Calculations on aluminum vacancy near the interface of (0001)-oriented Al$_{0.25}$Ga$_{0.75}$N with Al$_{2}$O$_{3}$ (Al$_{0.25}$Ga$_{0.75}$N side of interface 2, the N-face (000$\bar{1}$) of Al$_{0.25}$Ga$_{0.75}$N facing Al$_{2}$O$_{3}$, 4.1 Å in, 4 N neighbours) with hybrid DFT (HSE06) (remark: one site in one model; this method missed its lab check) yield a vertical level above valence band of Al0.25Ga0.75N (charge -1 to -2) of 2.68 eV, a relaxation energy after the vertical transition (charge -1 to -2) of 0.69 eV, a vertical level above valence band of Al0.25Ga0.75N (charge -2 to -1) of 1.37 eV, a relaxation energy after the vertical transition (charge -2 to -1) of 0.62 eV and a mass-weighted displacement ΔQ between the charge states (-1/-2) of 1.9 amu^½ Å.